Calculated properties

[r2SCAN+U] Sr₀.₆₂₅Ca₀.₃₇₅V₃O₇ (Pnma), random substitutional alloy: mean absolute spin magnetic moment within V atomic spheres = 0.70 μ_B
[r2SCAN+U] CaV₁.₇₅Al₀.₂₅O₄ (P2₁/c), random substitutional alloy: mean absolute spin magnetic moment within V atomic spheres = 1.50 μ_B